Simulation summary

Al$_3$Dy, (111) surface slab, ca. 7 Å thick, outermost dysprosium exchanged for lithium by r²SCAN (remark: doubtful) → magnetic moment 0.4 μB/atom